Computed values

Q: What does HSE06 give for Bi at the Pb position in PbHg$_3$Te$_4$ (No. 215) (1 in 4) (remark: doubtful)?
A: The theoretical widest DOS gap near the Fermi level E$_F$ is 0.416 eV and the theoretical electronic gap between occupied and empty levels is 0.000 eV.

Task: estimate the rVV10 result for Sb at the W position in W$_2$MoReS$_8$ (No. 44) (1 in 4) (remark: doubtful: the average over energy may be far from the value at the Fermi level itself, and can even change the other way).
Answer: DOS within ~0.4 eV of E$_F$ 0.406 states/eV per atom

Task: estimate the HISS result for Sc$_{10}$Sb$_5$As$_3$Se$_2$ (No. 6).
Answer: volume per atom 22.8 A^3/atom

Q: What does vdW-DF2 give for a (010)-oriented surface of double perovskite Ca$_2$FeReO$_6$ (5.5 Å film)?
A: The max. atomic spin moment m$_s$ is 3.042 μB.

Task: estimate the mTASK result for Te substituting for Al in zinc-blende AlP (F-43m) (6.25% Te) (remark: doubtful: the moment doesn't fit the electron count, so bands are partly filled on this k-mesh).
Answer: total magnetization of the cell 0.766 μB and max. atomic spin moment m$_s$ 0.186 μB

Task: estimate the optPBE-vdW result for Mg$_4$Zn$_4$SeTe$_7$ (No. 25).
Answer: harmonic average of the effective mass of holes over crystal directions 0.312 mₑ and energy relative to the composition-weighted average of Mg$_8$SeTe$_7$ and Zn$_8$SeTe$_7$ in their Pmm2 forms 14.58 meV/atom

Q: What does r2SCAN give for the (10-11) surface of Co2Cu2Al (R-3m) (6.6 Å film) (remark: doubtful)?
A: The vacuum work function is 4.26 eV.

Task: estimate the BLYP result for a (001)-oriented surface of CaLaSi$_2$ (No. 63) (6.6 Å film).
Answer: vacuum work function 2.86 eV